atomic I adsorbed on Co/Si-terminated CoSi(100) precovered with 4.3 PF3 per nm², 1.17 nm² cell / rev-vdW-DF2 / Bader charge on the adsorbate (net) -0.22 e / adsorption-induced work function change -0.02 eV / maximum harmonic vibrational wavenumber of the adsorbate 123 cm^-1